Calculated properties

a shorted capacitor of wurtzite Al0.75Y0.25N (0001) between Zr-ended ZrB2(0001) electrodes, 8 cation planes thick, ordered alloy with zigzag chains of the rarer cation, AlB2-type ZrB2 strained to fit the film, abrupt single-domain model, planes counted from the interface that the polarization points away from; r2SCAN+rVV10 (remark: not checked against measurements; the electrode is strained by up to 5.6%); LDOS at E_F (cation plane 7): 0.011 per eV per cation; LDOS at E_F (cation plane 8): 0.098 per eV per cation
added Ni atom in a-ZrO2, q = +2, E_F = E_g/2 above the VBM, average of the lowest-energy sites of all cells; PBEsol on r2SCAN geometries (remark: not checked against measurements; a learned potential made the glass); solution energy relative to bulk Ni: 0.81 eV; insertion energy relative to an isolated Ni atom: -4.65 eV
wurtzite AlN in P63mc, Ti on Al's site next to Y on Al's site, charge -1, spin 1, about Cs symmetry, nucleus: N with 2 Al at 1.81 Å, 1 Y at 2.12 Å and 1 Ti at 2.18 Å, 2.18 Å from the atom with the most spin; r2SCAN on HSE06 geometries (remark: in a test radical the isotropic part was over 25% off the all-electron value); a_iso(¹⁴N): -1.36 MHz; ¹⁴N anisotropic hyperfine constant b (A∥ = a + 2b): -0.49 MHz
(101) face of alpha-cristobalite (SiO2) bearing 4.9 fluorine atoms per square nanometer, Zr atom (in C6H18N3Zr; bonded to 3 N, and to F and O of the surface) of reacted Zr(NMe2)4 (split into C6H18FN3Zr (with F from the slab, on O and Si) and C2H6N (on Si)), surface coverage 0.61 nm⁻²; HSE06 ΔSCF on r2SCAN+rVV10 geometries (remark: not checked against measurements; other products may be lower; less sure for a transition metal in a compound); core-level binding-energy shift of Zr 3d5/2 with respect to Zr bonded to 4 N in Zr(NMe2)4 vapor: 2.33 eV
initially clean Si(100)-p(2×2) buckled-dimer surface with Cl at a coverage of 10.2 × 10¹⁴ cm⁻², one impact of a neutral 50 eV Ar atom, normal-incidence trajectory aimed 0.1 Å off the highest atom (Cl), 0.10 Å from Cl at height 1.0 Å above the top and 1.68 Å from top-level Si, slab at 0 K; r2SCAN molecular dynamics (remark: not checked against measurements; not converged with the k-mesh; a longer run might end differently; one trajectory, not a mean); count of broken slab bonds among the remaining atoms after relaxation: 17; number of new bonds in the slab between the atoms that remain, after relaxing: 18
V_O filled by one H in amorphous In-La-O, In:La = 5:1, Fermi energy set to the CBM, with respect to ½O2 and ½H2; HSE (remark: a learned potential made the glass; not checked against measurements); standard deviation of the formation energy over sites, charge state +1: 0.28 eV
polar orthorhombic HfO2 (space group 29) with cation-site Gd at 6.25% and compensating O vacancies on 1.56% of the O sublattice, (111) film, +1% biaxial strain, Hf30Gd2O63 SQS cell, homogeneous polarization switching via Pbcm with O crossing the cation planes; GGA-PBEsol (remark: the same calculation in r2SCAN+rVV10 missed its lab check; real films switch at far lower fields); intrinsic coercive field for forward switching, from the steepest slope of the energy path: 19.5 MV/cm; intrinsic coercive field from max. dE/dP along the path, backward switching: 18.9 MV/cm
OH-terminated amorphous InGaZnO4 (6.9 OH nm⁻²), C atom (in C4H13N2OSn; bonded to 3 H and N; C-N 1.48 Å; one of 2 alike) of the adsorbed product of the step O-Sn(NMe2)3* + H2O → O-Sn(NMe2)2(OH)* + HNMe2 (earlier: Sn(NMe2)4 binds at O-H and loses NMe2 as HNMe2), surface coverage 0.86 nm⁻²; r2SCAN ΔSCF on r2SCAN+rVV10 geometries (remark: its lab check passed, but had no case like this; one small patch, and a learned potential made the glass; the surface is metastable, as it has a lower form; the product may have lower forms); binding energy E_b of the carbon 1s level with respect to the vacuum level of the surface without adsorbates (calibrated to one measured line): 290.16 eV
HCO adsorbed on the Ir(111) surface with 1.2 preadsorbed EtCp ligands per nm², surface cell area 1.61 nm²; rev-vdW-DF2 (remark: this method missed its lab check on clean surfaces); formation energy (gas-phase references: CH4, H2O, H2): 1.19 eV
tetragonal strontium titanate, Zn replacing Ti, net magnetization 1 μB (q = -1), 0 μB (q = -2); DD-r2SCAN (remark: one charge is never the lowest (negative U); depends on the cell's size; the host itself traps this carrier about as well; may include a distortion of the host itself); (−2/−1) double acceptor level above the valence band: 0.52 eV; (−2/−1) double acceptor level below the conduction band: 3.23 eV
Nb-doped (11-21)[1-100] symmetric tilt GB in hcp Ru, area per solute atom of 0.84 nm²; r²SCAN (remark: only its sign was checked against measurements; the host has moments that may be an artifact); ΔW_sep per solute atom (Rice-Wang), solute at the most stable site of either fracture surface, negative for embrittlement: -0.37 eV; change in work of separation per unit area (solute at its most stable site on either fracture surface): -0.07 J m-2
amorphous In-Ga-Zn oxide (In:Ga:Zn = 1:2:1), O atom (bonded to 1 In, 1 Ga and 1 Zn; 3.07 Å from the defect) at an O vacancy (charge 0; the missing O was bonded to 2 Ga and 1 Zn; nearest metals Zn at 1.6 Å, Ga at 1.7 Å, Ga at 2.3 Å, Ga at 2.8 Å and Zn at 3.7 Å); r²SCAN (remark: not checked against measurements; a learned potential made the glass; with the core hole its sign may differ); initial-state O 1s core-level binding energy shift relative to the O average in the defect-free film: 0.09 eV; O 1s binding energy shift in the initial-state approximation, relative to the same atom without the defect: -0.35 eV
splitting of C2H5* into co-products CH3* and CH2* on the (100) face of rhodium; harmonic transition-state theory on rev-vdW-DF2 (remark: this method missed its lab check on barriers); log10 of the forward rate coefficient in s⁻¹ at 200 °C: 2.9; log10 of the forward rate coefficient in s⁻¹ at 300 °C: 4.7; log10 of the forward rate coefficient in s⁻¹ at 400 °C: 6.0; log10(k_rev/s⁻¹) at 300 °C, per site at unit coverages: 3.2
amorphous Ga-Zn oxide (Ga:Zn = 5:1), O atom (bonded to 3 Ga at 1.82 to 1.95 Å) (the higher in coupling of 2 such), defect-free, quenched sample 3; r²SCAN (remark: such values missed their lab check; a learned potential made the glass); C_Q(¹⁷O): 6.07 MHz; quadrupolar asymmetry parameter η_Q: 0.43
gas-phase dissociation Ta(NEt)Cl3 → Ta(NEt)Cl2 + Cl; CCSD(T)//ωB97X-D3(BJ) (remark: not checked against measurements); bond dissociation energy (BDE) at 0 K: 4.87 eV
bare Ta(110) substrate, ordered monolayer of the alkyne C20H38 (R-C≡CH → RCC* + ½ H2, R = octadecyl); r2SCAN+rVV10 on rev-vdW-DF2 geometries (remark: this kind of calculation missed its lab check); most favourable monolayer density in terms of energy per molecule (of 3.72, 4.35 and 5.21): 3.72 molecules/nm²
monoclinic HfO2 in P21/c, Sr on Hf's site next to W on Hf's site, in its lowest form at each charge; DD-r2SCAN (remark: the supercell may bias an open shell's anisotropy; not checked against measurements); lowest principal value of the force dipole tensor at defect charge q = -1, Fermi level at the top of the valence band (positive when it dilates the crystal): 5.9 eV; middle of the three eigenvalues of the elastic dipole P, charge state q = -1, Fermi level pinned at the VBM, P > 0 for expansion: 11.3 eV; largest principal value of the elastic dipole tensor in charge state -1 with the Fermi level at the VBM (positive for lattice expansion): 17.2 eV
LiF(100), ligand transfer F* + HCOOH → HCOO* + HF, which hands HCOO to a top Li atom (originally bonded to 5 F), 1.18 nm² cell; RPBE//r2SCAN+rVV10 (remark: not checked against measurements; the ligand ends on another atom); E_rxn, isolated reactants to isolated products: 0.84 eV
one Cs atom on suspended single-layer 1H-WSe2 with two adjacent Se2 double vacancies, each an empty column, at its adsorption site; r2SCAN+rVV10; Bader charge on the Cs atom: 0.86 e; Cs magnetic moment (Hirshfeld): 0.00 μB; total magnetization: 1 μB; distance of closest approach between Cs and Se atoms: 3.68 Å; distance of closest approach between Cs and W atoms: 4.05 Å
a-InZnO (In:Zn = 5:1), H atom (of a hydroxyl; nearest O at 1.000 and 1.56 Å; its O has In at 2.14 Å (which has 5 O), In at 2.15 Å (6 O)) at interstitial H (charge -1; as a hydroxyl; nearest metals In at 2.6 Å, In at 2.7 Å, In at 2.7 Å, In at 3.0 Å and In at 3.1 Å); r²SCAN (remark: such values missed their lab check, which had only other elements; a learned potential made the glass; it may ionize in a larger cell; metals trap two of the electrons, and in HSE06 such forms are almost never as stable as charge +1; includes a lasting rearrangement of the glass); NQCC C_Q for ²H: 0.188 MHz; quadrupolar asymmetry parameter η_Q: 0.09
hexagonal lanthanum oxide, Ge-Al pair (Ge_La–Al_La), minimum-energy configuration at every charge state; HSE (remark: not checked against measurements); relaxation volume for q = -1, E_F at the VBM: -6.9 Å^3; relaxation volume ΔV_rel of the -1 charge state, Fermi energy at the conduction band edge: -7.7 Å^3; gradient of formation energy against tensile biaxial strain, (001) plane, charge -1, p-type limit (E_F at VBM): 313 meV/%; lowest slope of formation energy vs. tensile strain among defect orientations, uniaxial stress along [100], charge -1, Fermi level at the valence band maximum: 27 meV/%; maximum strain derivative of the defect formation energy over orientations, uniaxial tension along [100], charge state -1, Fermi level at the VBM: 66 meV/%
bare wurtzite ZnO(10-10), etch step *ZnCl + HCl(g) → *ZnCl-Cl + H (on 1 O), where Cl is shared with Zn (HCl splitting its H-Cl bond; once the site has reacted with 1 HCl), 1.34 nm² cell; RPBE//r2SCAN+rVV10 (remark: not checked against measurements); E(product) − E(separated reactants): -1.44 eV
a-GaZnO (Ga:Zn = 1:5), Zn atom (bonded to 4 O; 3.75 Å from the defect) at interstitial H (charge -1; as H on metal; nearest metals Zn at 1.8 Å, Zn at 1.8 Å, Zn at 2.6 Å, Zn at 2.8 Å and Zn at 2.8 Å); HSE06 on r2SCAN geometries (remark: such values missed their lab check; a learned potential made the glass; usually not the lowest form at this charge); ⁶⁷Zn NMR quadrupolar coupling parameter C_Q: -20.3 MHz
amorphous HfO2 on amorphous InGaZnO4, O atom (bonded to 1 H at 0.98 Å, 1 Ga at 1.96 Å, 1 Zn at 1.97 Å and 1 In at 2.26 Å; bonded to the added H; 4.9 Å into the amorphous InGaZnO4 from the interface) at an O vacancy with added 2 H (charge +4; 5.5 Å into the amorphous InGaZnO4 from the interface) in a stack; r2SCAN ΔSCF on HSE06 geometries (remark: atoms' shifts narrowly missed their lab check; one small model of the interface; includes a wider rearrangement of the stack; atoms move off their sites; the passivant doesn't stay bonded at the defect); XPS binding-energy shift of O 1s from the same atom's defect-free value: 2.19 eV